DFT results

H trapped at a vacancy of N in Ta2N in P-31m (the lowest of the inequivalent N sites, H next to 6 Ta, including the vacancy's formation, H taken from H2 gas, removed N referred to the pure element) was studied in r2SCAN+rVV10 on rescaled r2SCAN geometries (remark: not checked against measurements), where its solution energy without ZPE correction equals 3.07 eV and its energy of solution corrected for zero-point vibrations using r2SCAN frequencies equals 3.08 eV. F bound to the Ir vacancy in IrAl in #221 (fluorine absorbed from gaseous F₂ at a site bordered by 6 Al, counting the cost of creating the vacancy by moving one Ir to its elemental phase) was studied in PBEsol on rescaled r2SCAN geometries (remark: not checked against measurements; the real crystal is probably full of vacancies, unlike this ideal one), where its solution energy without ZPE correction equals -0.96 eV and its energy of solution corrected for zero-point vibrations using r2SCAN frequencies equals -0.96 eV. P bound to the Si vacancy in NiSi in #62 (P adjacent to 6 Ni and 2 Si, including the cost of creating the Si vacancy, relative to gas-phase P2 and pure silicon) was studied in PBEsol on rescaled r2SCAN geometries (remark: not checked against measurements), where its solution energy without ZPE correction equals -0.95 eV and its energy of solution corrected for zero-point vibrations using r2SCAN frequencies equals -0.91 eV. A substitutional sodium impurity at the aluminum site in TiAl₃ in #139 (lowest-energy inequivalent site, rich limits bounded by the elemental phases or spontaneous vacancy formation, competing compounds not considered) was studied in PBEsol on r2SCAN geometries (remark: not checked against measurements), where its defect formation energy of dissolved Na, Ti-rich chemical potentials, bulk Na reference equals 2.09 eV and its defect formation energy of dissolved Na, Al-rich chemical potentials, bulk Na reference equals 2.63 eV. Within optB86b-vdW on r2SCAN geometries, interstitial Ni in TaN in P-6m2 (remark: not checked against measurements) is found to have a Ni defect formation energy (reference: elemental bulk Ni) of 6.35 eV. One N2 molecule in a-SiCN:H (21 at.% H, Si₄₆N₃₂C₂₆H₂₈) (lowest-energy solute site in one amorphous cell, centred 2.36 Å from the nearest atom of the solute-free host, minimum solute–host separation r(N–H) = 2.20 Å) was studied in r2SCAN on r2SCAN+rVV10 geometries (remark: not checked against measurements; the glass is a bond-switching model; for the intact gas, which may also react with the glass), where its insertion energy (from the gas phase, negative when bound) equals 0.01 eV. Within PBEsol on r2SCAN geometries, Ag on Si's site in TaSi2 in P6222 (remark: not checked against measurements) is found to have an E_sol(Ag), μ_Ag = E_bulk(Ag), μ_Si = E_bulk(Si) of 1.97 eV. an excess Li atom in non-crystalline AlN (charge q = +1, E_F − E_VBM = E_g/2, mean of the per-cell minimum-energy sites) was studied in DFT-r2SCAN (remark: not checked against measurements; a learned potential made the glass), where its formation energy in the Li-rich limit (bulk Li reference) equals -0.73 eV and its incorporation energy relative to an isolated Li atom equals -2.30 eV. One H2O molecule in InGaZnO₄ glass (lowest-energy solute site in one amorphous cell, centred 2.07 Å from the nearest atom of the solute-free host, minimum solute–host separation r(H–O) = 1.62 Å) was studied in r2SCAN on r2SCAN+rVV10 geometries (remark: not checked against measurements; a learned potential made the glass; for the intact gas, which may also react with the glass), where its insertion energy (from the gas phase, negative when bound) equals -0.66 eV. Within PBE0-D3(BJ) on r2SCAN+rVV10 geometries, one HF molecule in SiO₂ (amorphous, densified) (lowest-energy solute site in one amorphous cell, centred 2.58 Å from the nearest atom of the solute-free host, minimum solute–host separation r(H–O) = 1.66 Å) (remark: not checked against measurements; the glass is a bond-switching model) is found to have an insertion energy (from the gas phase, negative when bound) of -0.40 eV. Within r2SCAN+rVV10 on r2SCAN geometries, an extra Al atom in porous organosilicate glass (SiCOH) with two methyl groups to three Si (charge 0, mean over cells' lowest sites) (remark: not checked against measurements; the glass is a bond-switching model) is found to have a formation energy in the Al-rich limit (bulk Al reference) of 2.13 eV and an incorporation energy relative to an isolated Al atom of -1.61 eV. One H2 molecule in Si₄O₅N₂ glass (lowest-energy solute site in one amorphous cell, centred 3.17 Å from the nearest atom of the solute-free host, minimum solute–host separation r(H–O) = 2.89 Å) was studied in rev-vdW-DF2 on r2SCAN+rVV10 geometries (remark: not checked against measurements; a learned potential made the glass), where its insertion energy (from the gas phase, negative when bound) equals -0.17 eV. B trapped at a vacancy of Ti in TiN in Fm-3m (B next to 3 N, including the vacancy's formation, B taken from α-rhombohedral B, removed Ti referred to the pure element) was studied in r2SCAN+rVV10 on rescaled r2SCAN geometries (remark: not checked against measurements), where its solution energy without ZPE correction equals 4.60 eV. Within r2SCAN+rVV10, one NH3 molecule in C₉₆H₅₄ model of a-C:H at 36 at% H (guest in the most stable position of one cell, its centre 2.67 Å from the nearest atom of the empty glass, nearest guest–host pair H–H at 2.36 Å) (remark: not checked against measurements; the glass is a bond-switching model; for the intact gas, which may also react with the glass) is found to have an insertion energy (from the gas phase, negative when bound) of -0.48 eV and a zero-point vibrational energy (ZPVE) correction to the solution energy of 0.04 eV. Within PBEsol on rescaled r2SCAN geometries, a chlorine interstitial in RuAl in #221 (energetically preferred site, Cl with 2 Al and 4 Ru neighbors, HCl as the Cl source, H₂ released) (remark: not checked against measurements) is found to have a solution energy without ZPE correction of 5.37 eV and an energy of solution corrected for zero-point vibrations using r2SCAN frequencies of 5.39 eV. A substitutional copper impurity at the scandium site in Al₃Sc in #221 (chemical-potential range limited by precipitation of the pure elements or by vacancies forming spontaneously, without other compounds as competing phases) was studied in optB86b-vdW on r2SCAN geometries (remark: not checked against measurements), where its defect formation energy of dissolved Cu, Al-rich chemical potentials, bulk Cu reference equals 0.68 eV and its defect formation energy of dissolved Cu, Sc-rich chemical potentials, bulk Cu reference equals 2.59 eV. Within DFT-r2SCAN, a substitutional aluminum impurity at the tungsten site in W₂N in #141 (remark: not checked against measurements; the host's order may not be its lowest; the ideal crystal is unstable in this method) is found to have an E_sol(Al), μ_Al = E_bulk(Al), μ_W = E_bulk(W) of -0.63 eV. an extra Cu atom in amorphous SiO2 (charge +2, Fermi level at mid-gap, mean over cells' lowest sites) was studied in DFT-r2SCAN (remark: not checked against measurements; a learned potential made the glass), where its formation energy in the Cu-rich limit (bulk Cu reference) equals 4.97 eV and its incorporation energy relative to an isolated Cu atom equals 1.07 eV. an excess Ca atom in non-crystalline Si₃N₄ (charge q = +2, E_F − E_VBM = E_g/2, mean of the per-cell minimum-energy sites) was studied in PBEsol on r2SCAN geometries (remark: not checked against measurements; a learned potential made the glass; the guest binds to a flaw of the glass in some cells), where its formation energy in the Ca-rich limit (bulk Ca reference) equals -1.56 eV and its incorporation energy relative to an isolated Ca atom equals -3.67 eV. an added aluminum atom in borosilicate glass with B:Si = 4:15 (charge q = +3, E_F − E_VBM = E_g/2, mean of the per-cell minimum-energy sites) was studied in HSE06 on r2SCAN geometries (remark: not checked against measurements; the glass is a bond-switching model), where its incorporation energy relative to an isolated Al atom equals 0.53 eV. One Ar atom in amorphous Al3O3N (at one cell's lowest site, centred 2.14 Å from the nearest atom of the undisturbed glass, closest contact Ar to Al 2.49 Å) was studied in PBE0-D3(BJ) on r2SCAN+rVV10 geometries (remark: not checked against measurements; a learned potential made the glass; bonds of the glass change), where its insertion energy (from the gas phase, negative when bound) equals 2.22 eV. Within DD-PBE0 on r2SCAN geometries, an excess Cd atom in non-crystalline InGaZnO₄ (charge q = +2, E_F − E_VBM = E_g/2, mean of the per-cell minimum-energy sites) (remark: not checked against measurements; a learned potential made the glass; the glass settled further in some cells) is found to have an incorporation energy relative to an isolated Cd atom of -3.23 eV. an excess Cu atom in non-crystalline Si₂N₂O (charge q = -1, E_F − E_VBM = E_g/2, mean of the per-cell minimum-energy sites) was studied in PBEsol on r2SCAN geometries (remark: not checked against measurements; a learned potential made the glass; the guest binds to a flaw of the glass in some cells), where its formation energy in the Cu-rich limit (bulk Cu reference) equals 1.84 eV and its incorporation energy relative to an isolated Cu atom equals -2.23 eV. Within DFT-r2SCAN, an excess B atom in non-crystalline WN (relaxation started from the biggest holes in the network, averaged over sites) (remark: not checked against measurements; a learned potential made the glass; the glass settled further at some sites) is found to have a formation energy in the B-rich limit (bulk B reference) of 0.08 eV. Within PBEsol on r2SCAN geometries, a substitutional germanium impurity at the silicon site in CoSi₂ in #225 (chemical-potential range limited by precipitation of the pure elements or by vacancies forming spontaneously, without other compounds as competing phases) (remark: not checked against measurements) is found to have a defect formation energy of dissolved Ge, Co-rich chemical potentials, bulk Ge reference of -0.12 eV and a defect formation energy of dissolved Ge, Si-rich chemical potentials, bulk Ge reference of 0.74 eV. Si on Os's site in Os in P63/mmc was studied in RPBE on r2SCAN geometries (remark: not checked against measurements), where its Si defect formation energy (reference: elemental bulk Si) equals 0.52 eV. Mo on Ta's site in Ta in Im-3m was studied in optB86b-vdW on r2SCAN geometries (remark: not checked against measurements), where its Mo defect formation energy (reference: elemental bulk Mo) equals -0.33 eV. A substitutional cobalt impurity at the silicon site in Ti₅Si₃ in #193 (chemical-potential range limited by precipitation of the pure elements or by vacancies forming spontaneously, without other compounds as competing phases) was studied in optB86b-vdW on r2SCAN geometries (remark: not checked against measurements), where its defect formation energy of dissolved Co, Ti-rich chemical potentials, bulk Co reference equals -0.21 eV and its defect formation energy of dissolved Co, Si-rich chemical potentials, bulk Co reference equals 1.86 eV. O bound to the C vacancy in Ti₂AlC in #194 (oxygen absorbed from gaseous O₂ at a site bordered by 6 Ti, counting the cost of creating the vacancy by moving one C to its elemental phase) was studied in PBEsol on rescaled r2SCAN geometries (remark: not checked against measurements), where its solution energy without ZPE correction equals -3.77 eV and its energy of solution corrected for zero-point vibrations using r2SCAN frequencies equals -3.73 eV. Substitutional lithium in Mo in #229 was studied in DFT-r2SCAN (remark: not checked against measurements), where its Li defect formation energy (reference: elemental bulk Li) equals 1.27 eV. an extra Ga atom in amorphous Al2O3 (charge 0, mean over cells' lowest sites) was studied in r2SCAN+rVV10 on r2SCAN geometries (remark: not checked against measurements; a learned potential made the glass; charge or spin leaves the guest in some cells), where its formation energy in the Ga-rich limit (bulk Ga reference) equals 2.29 eV and its incorporation energy relative to an isolated Ga atom equals -0.74 eV. Within r2SCAN+rVV10 on r2SCAN geometries, an excess Ru atom in non-crystalline Zr₂Al₂O₇ (charge q = +1, E_F − E_VBM = E_g/2, mean of the per-cell minimum-energy sites) (remark: not checked against measurements; a learned potential made the glass; the glass settled further in some cells) is found to have a formation energy in the Ru-rich limit (bulk Ru reference) of 2.89 eV and an incorporation energy relative to an isolated Ru atom of -3.78 eV.